Computed values

amorphous InGaZnO4, In atom (with a share of the trapped electrons; neighbours O at 2.15, 2.16, 2.19 and 2.20 Å; nearest metal Ga at 2.92 Å; 4.7 Å from the defect) at an O vacancy holding one H (charge -1; as H on metal; the missing O was bonded to 2 Ga and 1 Zn; nearest metals Ga at 1.9 Å, Zn at 2.5 Å, Ga at 2.9 Å, Ga at 3.1 Å and In at 3.6 Å) / r2SCAN ΔSCF (remark: not checked against measurements; a learned potential made the glass; metals trap two of the electrons, and in HSE06 such forms are almost never as stable as charge +1; includes a lasting rearrangement of the glass; without the cell's charged background, about 0.2 eV higher per unit of positive charge) / core-level In 3d binding-energy shift (relative to its element's mean in the defect-free film) -0.19 eV